Ti₂Pt₂GeSi (space group R3m) (+1% biaxial strain parallel to (11-20)) was studied in DFT (PBEsol), where its lattice parameter along the a axis equals 4.178 Å, its unit-cell edge length c equals 20.59 Å, its theoretical density equals 9.477 g/cm3, its average nearest-neighbor distance equals 2.536 Å, its shortest bond length from Pt to its first coordination sphere equals 2.520 Å and its longest Pt bond length in the first coordination shell equals 2.615 Å.

Within rev-vdW-DF2, SnGe4SeTe4 (space group R3m) is found to have a lattice parameter along the a axis of 4.218 Å, a unit-cell edge length c of 53.69 Å, a theoretical density of 6.013 g/cm3 and an average nearest-neighbor distance of 2.859 Å.